## (11-21)-oriented InCuY surface [P-62m, no. 189], top layer 2 Cu, then 2 Y
r2SCAN results
work function: 3.46 eV

## zircon-type HfSiO4, interstitial hydrogen diffusion, +1 charge state
RPA+ on r2SCAN's orbitals results
remark: this method missed its lab check
migration barrier (along [0 0 1]): 0.47 eV

## HfCu2Te2Se [C2/m, no. 12], substitutional erbium impurity at the copper site, Wyckoff position 4i (0.05, 0, 0.16), at the chemical potential limit that most favours the defect
r2SCAN with HSE06 band edges results
remark: further charges may be stable
formation energy with Fermi level at valence band top (charge +2): 1.35 eV

## (20-1)-oriented UNa2Te2O10 surface [C2/m, no. 12], top layer O, then Na
r2SCAN results
outer atoms move out from slab middle (O): 0.16 Å

## zincite (ZnO), pair made of a substitutional copper impurity at the zinc site and hydrogen in an interstitial position
HSE06 results
net spin moment (charge +1): 1 μB
net spin moment (charge 0): 0 μB

## (10-11)-oriented Ru3Hf2Sb2 surface [R3m, no. 160], top layer Sb, then Ru, Hf, Ru, Sb and Ru, from the bulk band edges
HSE06 results
ionization energy: 4.31 eV

## (110)-oriented CsBrF surface [I4/mmm, no. 139], top layer CsBrF, then CsBrF, from the bulk band edges
HSE06 results
ionization energy: 6.59 eV

## monoclinic ZrO2 [P21/c, no. 14], pair made of a substitutional aluminum impurity at the zirconium site and a substitutional yttrium impurity at the zirconium site
HSE06 results
net spin moment (charge -2): 0 μB

## Hf3Ba2O8 [C2/m, no. 12], barium on the hafnium site, Wyckoff site 4h, x = 0, y = 0.26, z = 0.5
r2SCAN with HSE06 band edges results
zero phonon line (electron capture at charge -1): 3.98 eV
relaxation energy (electron capture at charge -1): 1.33 eV
mean phonon energy (electron capture at charge -1): 48 meV
lower bound on the Huang Rhys factor (electron capture at charge -1): 27.9
classical barrier to nonradiative capture (electron capture at charge -1): 1.33 eV
emission peak if radiative (electron capture at charge -1): 2.66 eV

## (001)-oriented SnBa3P3 surface [P21/c, no. 14], top layer Ba, then Ba and Sn
r2SCAN+rVV10 results
surface energy: 0.70 J/m²

## diamond cubic Si [Fd-3m, no. 227], hydrogen in an interstitial position
HSE06 results
transition level above valence band (+1/-1): 0.80 eV
transition level below conduction band (+1/-1): 0.35 eV

## (001)-oriented HgCu2SiSe4 surface [I-42m, no. 121], top layer a half layer of Cu, then 2 Se
r2SCAN results
calculated gap at face: 0.23 eV

## hexagonal La2O3 [P-3m1, no. 164], pair made of a substitutional nitrogen impurity at the oxygen site and a substitutional strontium impurity at the lanthanum site
r2SCAN results
remark: the host may rearrange around N_O–Sr_La(+1)
transition level above valence band (+1/-1): 1.32 eV

## Zn0.369Mg0.631O [Fm-3m, no. 225], random substitutional alloy
r2SCAN results
mixing energy: -2.7 meV/atom
interaction parameter: -0.023 eV per shared site
density: 4.87 g/cm³
volume above Vegard's law: 0.1 %

## CdHg2Te2Se [Cmc21, no. 36], vacant selenium site, Δμ at the growth limit of lowest defect ΔH_f
r2SCAN+rVV10 with HSE06 band edges results
remark: further charges may be stable
formation energy with Fermi level at valence band top (charge +2): 0.75 eV
formation energy with Fermi level at valence band top (charge 0): 1.11 eV

## cubic Sc2O3 [Ia-3], Si on Sc's site
HSE06 results
transition level above valence band (+1/-1): 5.08 eV
transition level below conduction band (+1/-1): 0.61 eV

## VTaO5 [P21/c, no. 14], tantalum self-interstitial
r2SCAN with HSE06 band edges results
remark: further charges may be stable
unpaired electrons (charge +5): 0.00
unpaired electrons (charge +4): 1

## (110)-oriented MoGdO4Cl surface [C2/m, no. 12], top layer Cl, then O
r2SCAN results
moment within spheres of topmost atoms (Gd): 6.86 μB

## CuP2Se [Pbca], P vacancy, site 8c at 0.2 0.52 1.0
r2SCAN+rVV10 with HSE06 band edges results
remark: further charges may be stable
unpaired electrons (charge 0): 1
unpaired electrons (charge -1): 0.00
unpaired electrons (charge -2): 1

## Ag2ZnP2O7 [P42/mnm], (100) surface, ending in AgO2 over AgP2O2, from the bulk band edges
HSE06 results
electron affinity: 4.04 eV

## SnIn2MgAs4 [I-42m, no. 121], substitutional lithium impurity at the magnesium site
DD-RSH-CAM results
transition level above valence band (0/-1): 0.03 eV
transition level below conduction band (0/-1): 1.01 eV

## Pb2B2O5 [P1, no. 1], substitutional carbon impurity at the oxygen site, crystallographic site 1a located at 0.9, 0.43, 0.41
HSE06 results
remark: further charges may be stable
transition level above valence band (0/-2): 2.56 eV
transition level below conduction band (0/-2): 1.21 eV

## GaInZnO4 [R3m, no. 160], substitutional germanium impurity at the indium site
HSE06 results
transition level above valence band (+1/0): 3.00 eV
transition level below conduction band (+1/0): 0.03 eV

## chalcopyrite BeGeP2, phosphorus on the germanium site, Δμ at the growth limit of lowest defect ΔH_f
r2SCAN with HSE06 band edges results
remark: further charges may be stable
formation energy with Fermi level in mid gap: 0.59 eV

## BeHgS2 [Pna21, no. 33], mercury on the sulfur site, crystallographic site 4a located at 0.11, 0.16, 0.6
HSE06 results
remark: further charges may be stable
transition level above valence band (+2/+1): 2.00 eV
transition level below conduction band (+2/+1): 0.57 eV
transition level above valence band (+1/0): 2.12 eV
transition level below conduction band (+1/0): 0.46 eV

## Ba2CaSnS4 [P2/m], (111) surface, ending in Ba2CaSnS4 over Ba2CaSnS4, from the bulk band edges
HSE06 results
electron affinity: 1.83 eV

## HfB12 [Fm-3m, no. 225], dilute substitutional zirconium impurity at the hafnium site
r2SCAN results
heat of solution at saturation: -0.45 eV
change of volume: 0.8 Å³ per solute atom

## (10-11)-oriented TlKO2 surface [R-3m, no. 166], top layer a half layer of K, then O
r2SCAN results
surface energy: 0.62 J/m²

## (010)-oriented Nb2MgO4 surface [Pbcm, no. 57], top layer a half layer of Mg, then 2 O, 2 Nb, 2 O, Mg and 2 O, from the bulk band edges
r2SCAN results
ionization energy: 2.10 eV

## ZrNiSi [Pnma], (100) surface, ending in half a plane of Zr over half a plane of Zr and Ni
r2SCAN results
tensile surface stress averaged over directions: 1.8 N/m

## tetragonal double perovskite GaSr2SbO6, substitutional silicon impurity at the antimony site, Δμ at the growth limit of lowest defect ΔH_f
r2SCAN with HSE06 band edges results
remark: further charges may be stable
formation energy with Fermi level at valence band top (charge 0): 3.16 eV
formation energy with Fermi level at valence band top (charge -1): 4.56 eV

## W0.938Cr0.062Te2 [P63/mmc], random alloy
r2SCAN+rVV10 results
mean sizes of spin moments in atomic spheres (W): 0.09 μB
mean sizes of spin moments in atomic spheres (Cr): 2.36 μB